Simulation summary

a mean-field microkinetic model on r2SCAN+rVV10//rev-vdW-DF2 (worse than guessing on published processes) predicts that thermal ALD of HfN on Hf/N-terminated HfN(100) from Hf(N(CH3)2)3Cp, then (CH3)2NNH2 (doses: 10 Pa for 2 s then 100 Pa for 10 s, with 5 s purges) (remark: this model missed its lab check; the model lacks some of a nitride's states, so a lack of growth may be false; growth from the precursor alone may be false; the model has no sink for the precursor's carbon, so any that stays limits growth; saturation is unsure, as dense layers rebuild the surface; no growth of HfN, with solid C favoured; that may be false, as this functional puts deposition too far uphill) has a net Hf GPC at 300 °C of 0.011 atoms/nm² and a net N GPC at 300 °C of 0.015 atoms/nm².